antipolar Pbca Hf0.5Zr0.5O2 (011) slab in vacuum (8 cation layers), indexed on a 10.0 × 5.2 × 5.1 Å cell, Hf and Zr in alternate planes, with 3 H2O taken up on each face per 73 Å² cell by r2SCAN+rVV10 (remark: not checked against measurements; sensitive to the arrangement of H) → average Bader charge on the cations of cation plane 7, counting from the surface of higher vacuum energy 2.67 e, average Bader charge on the cations of cation plane 8, counting from the surface of higher vacuum energy 2.65 e
cubic InAs in F-43m, in shear on (001) along [110], other stresses relaxed by r2SCAN → strain energy at 1.4% shear strain 0.7 meV/atom, strain energy at 3.5% shear strain 4.1 meV/atom, strain energy at 7% shear strain 16.6 meV/atom, strain energy at 10.5% shear strain 37.1 meV/atom, strain energy at 14% shear strain 65.1 meV/atom, strain energy at 17.5% shear strain 99.8 meV/atom
TiF2 adsorbed on Al-terminated γ-TiAl(110) precovered with 17.5 Al per nm², 1.37 nm² cell by r2SCAN+rVV10//rev-vdW-DF2 (remark: the same calculation in rev-vdW-DF2 missed its lab check on clean surfaces; the slab's lower magnetic state isn't used) → reaction energy of formation from solid titanium, gaseous HF and gaseous H2 -3.80 eV
4H-SiC in P63mc, Na on the Si site, 4H polytype, quasi-cubic (k) Si site, neutral, 3 unpaired electrons by HSE06 (partly with r2SCAN force constants) + T-matrix (remark: not checked against measurements; leaves out scattering by the defect's spin or reorientation; the change in the bonds probably reaches beyond the atoms calculated; from a small supercell, whose images affect the defect strongly) → lowest resonance frequency in phonon scattering from the phase shifts, including broad resonances 5.0 THz
aqueous equilibrium [Cu(C2H3O2)2]⁻ + C2H3O2⁻ ⇌ [Cu(C2H3O2)3]²⁻, ligand, in any protonation state: acetate by r2SCAN-D4/SMD//B3LYP-D4 with no outer waters (remark: the same calculation in ωB97M-V/SMD missed its lab check; the method's mean absolute error on like measurements is 10.1 log units) → log K for binding at 25 °C -4.4
gas-phase silylation reaction InCl3 + Si2Cl6 → In(SiCl3)Cl2 + SiCl4 by ωB97X-D3(BJ) → reacting In-Cl bond length in reactant 1 2.28 angstrom, In–Cl Mayer bond order in the first reactant (reacting bond) 1.06, atomic charge of In in the first reactant from Hirshfeld population analysis 0.67 e, length of the Si-Si bond of the second reactant that undergoes reaction 2.31 angstrom, Mayer bond order of the reacting Si–Si bond in the second reactant 0.90, reaction-site Si charge in the second reactant from Hirshfeld population analysis 0.24 e
SiH3N(CH3)2(ads) → N(CH3)2(ads) + SiH3(ads) on Si-terminated TiSi2(111) (C54 phase) precovered with 5.9×10¹⁴ I atoms/cm², 1.36 nm² cell by harmonic transition-state theory on optB88-vdW//rev-vdW-DF2 (remark: the same calculation in rev-vdW-DF2 missed its lab check on clean surfaces' barriers; the layer has a lower arrangement that the search missed; the surface itself rearranges; any barrier to entering the layer is left out; may be too fast, as any rise to the separated fragments isn't counted) → log10 of the unblocked reaction probability per gas-surface encounter at 300 °C (no blocking by the layer) -8.6
cubic Si in Fd-3m, Re substituting for Si at the interstitial-type Frank partial, Burgers vector 1/3⟨111⟩, line along ⟨110⟩, fault plane (111), core structure: 5/7 ring, with every atom fourfold, one defect per 15.4 Å of line by r2SCAN → d_NN(Re) at the dislocation core, q = -1 2.30 angstrom, Loewdin partial charge of the rhenium atom at the dislocation core, for overall defect charge -1 0.07 e, distance from the dislocation core center to the most stable site, q = -1 0.7 angstrom, Voronoi excess volume, before segregation, of its most favourable core site at charge -1 -2.9 %
Si occupying one C site near the interface between (11-20)-oriented 4H-SiC and its SiO2 overlayer, 0.5 Å into the 4H-SiC from interface 1, at a site bonded to 4 Si by r2SCAN (remark: one site in one model; includes a wider rearrangement of the stack; involves a charge that breaks a bond of the interface's own; the same calculation in HSE06 missed its lab check) → (0/-2) charge transition level above the VBM of 4H-SiC 2.43 eV
Br-adsorbed InP(110) (θ = 5.4 Br/nm², initially adsorbate-free surface), removal of one surface atom as InBr3(g), 1.47 nm² cell by HSE06//r2SCAN+rVV10 (remark: not checked against measurements; a rebuilt layer, which a real surface needn't reach; an upper bound) → lowest removal energy found among the sites, with any ligands supplied by the surface 2.37 eV
gas-phase dissociation ScH(NEtMe)2⁻ → Sc(NEtMe)2⁻ + H by ωB97M-V//ωB97X-D3(BJ) (remark: not checked against measurements) → dissociation energy D_0 2.89 eV
amorphous In-Ga-Zn-O (In:Ga:Zn = 5:1:6), Ga atom (bonded to 4 O; 1.68 Å from the defect) at an O vacancy (charge 0; the missing O was bonded to 2 In and 1 Ga; nearest metals In at 1.6 Å, Ga at 1.7 Å, In at 2.4 Å, Zn at 3.3 Å and In at 3.6 Å) by LAK on r2SCAN geometries (remark: such values missed their lab check; a learned potential made the glass; it may ionize in a larger cell) → C_Q (e²qQ/h) of ⁷¹Ga 11.4 MHz
In at the [001] Σ13 (510) symmetric tilt grain boundary in bcc Mo, substituting for Mo 3.5 Å from the boundary plane, one solute atom per 0.76 nm² by r2SCAN (remark: this method missed its lab check) → segregation energy ΔE_seg from a bulk Mo substitutional site (negative if bound) 0.04 eV
BCl3 on H-terminated GaN(0001) with 0.75 ML H relative to the top-layer Ga atoms, coverage 0.95 per nm², intact by r2SCAN+rVV10 (remark: not checked against measurements; the slab has an unscreened polarization field; a bond of the surface opens) → energy of adsorption, negative when adsorption is favorable -1.81 eV
adsorbed HCHO on Ir(111) with preadsorbed CO at 7.8 per nm², 1.03 nm² cell by r2SCAN+rVV10//rev-vdW-DF2 (remark: the same calculation in rev-vdW-DF2 missed its lab check on clean surfaces; the layer rearranges into a higher form than its reference, and a lower one may exist; an adsorbed state may be short-lived) → adsorption energy penalty vs. the clean surface (positive = weaker binding) 0.37 eV
H2 on Me-amd-precovered Ru(0001) (3.1 Me-amd/nm²), 1.59 nm² cell, Me-amd: N,N'-dimethylacetamidinate by optB88-vdW//rev-vdW-DF2 (remark: the same calculation in rev-vdW-DF2 missed its lab check on clean surfaces; an adsorbed state may be short-lived) → E_ad (negative = bound) -0.25 eV
monoclinic Al7ScN8 in Cm, Pd on the Al site, an ordered alloy, on the 2a site with 4 N neighbours at a mean 1.91 Å by DD-RSH-CAM → emission linewidth at 300 K for electron capture by the 0 charge state 0.54 eV
Ni/Rh(110) (single adatom) by transition-state theory on RPBE with PBEsol's prefactor (remark: the same calculation in r2SCAN+rVV10 missed its lab check on barriers; the prefactor is assumed, and may be tenfold off) → single-path rate of place exchange between adatom and surface atom at 25 °C 0.034 s⁻¹, single-path rate of place exchange between adatom and surface atom at 100 °C 20 s⁻¹, single-path rate of place exchange between adatom and surface atom at 250 °C 29000 s⁻¹, single-path rate of place exchange between adatom and surface atom at 400 °C 1.6e+06 s⁻¹
cubic RuSi in Pm-3m, free-standing (110) nanofilm (thickness 1.86 nm), 9 atomic layers, 300 K, current along [1-10] by PBEsol + non-self-consistent spin-orbit coupling on rescaled r2SCAN geometries (remark: not checked against measurements) → ballistic conductance per unit width G/W 9.97 G₀/nm, area-specific ballistic conductance G_bal/A 0.417 ×10¹⁵ S/m², ballistic conductance per area normalized to the bulk value 0.968, electrical conductivity normalized to the bulk value for the same constant relaxation time 0.662
antipolar Pbca ZrO2 (001) slab in vacuum (6 cation layers), indexed on a 10.1 × 5.3 × 5.1 Å cell, with 2 HF taken up on each face per 53 Å² cell by r2SCAN+rVV10 (remark: not checked against measurements; sensitive to the arrangement of H; the k-mesh can miss a band edge) → ionization energy averaged over both surfaces 7.32 eV, electron affinity E_vac − E_C (avg. of both sides) 2.87 eV, calculated band gap (counting any surface states) 4.45 eV
aqueous cleavage of the Si-Sb bond of SiF3-SbH2 (a cluster model of antimony-doped silicon) by HF, 3 further explicit waters, etchant at 1 mol/L, associative path by ωB97M-V/SMD//B3LYP-D4 (remark: this method missed its lab check) → electronic energy of the reactant complex relative to the isolated reactants -19.1 kJ/mol, ΔE_elec of TS1 (Si–F formation, H transfer) vs. separated reactants -12.0 kJ/mol, electronic energy ΔE of the first intermediate (an adduct) with the separated reactants as zero -47.7 kJ/mol, electronic energy of the second transition state (formation of the Si–O bond) with respect to the isolated reactants -10.9 kJ/mol, electronic energy of the second reaction intermediate (adduct) measured from the reactants at infinite separation -25.9 kJ/mol, relative electronic energy of TS3 (Si-Sb bond breaking with 2 H transfers) vs. separated reactants 12.5 kJ/mol
magnesium-doped SiGe (F-43m) with a dopant concentration of 7.3×10²⁰ atoms/cm³ (3.12% of the silicon replaced), ordered alloy, periodic array of neutral dopants, at the undoped r2SCAN lattice, no spin-orbit coupling by TASK on r2SCAN geometries (remark: not checked against measurements) → energy of the lowest VBM-derived level in the doped crystal relative to the undoped VBM -0.626 eV, spectral weight of the lowest sublevel of the split valence band edge 21 %, dopant-induced energy shift of the second-lowest-lying state split from the valence-band edge 0.287 eV, spectral weight of the second-lowest sublevel of the split valence band edge 77 %
a-In-Ga-O (cation ratio In:Ga = 2:1), O atom (bonded to 3 In at 2.02 to 2.12 Å), defect-free, quenched sample 7 by LAK on r2SCAN geometries (remark: such values missed their lab check; a learned potential made the glass) → ¹⁷O NMR quadrupolar coupling parameter C_Q 4.51 MHz
AlN:Ca (layered hexagonal, planarity enforced, Ca = 6.25% of cations, compensating V_N = 2.08% of N sites), stress-free, one quasi-random Al45Ca3N47 cell by r2SCAN (remark: not checked against measurements) → cell parameter a 3.338 angstrom, lattice parameter c 4.193 angstrom